Computed values

According to GGA-PBEsol, AgCuIn [Imma] (on the lattice of AgCuHg) has a mean distance to the nearest neighbour of 2.672 Å and a mean distance from the In site to its 16 nearest neighbours of 3.106 Å. According to GGA-PBEsol, InGa3As3Sb [Amm2] (+4.5% shear strain between [010] and [100]) has a mean distance to the nearest neighbour of 2.502 Å, a shortest distance from Ga to its first shell of neighbours of 2.461 Å and a longest distance from Ga to its first shell of neighbours of 2.640 Å.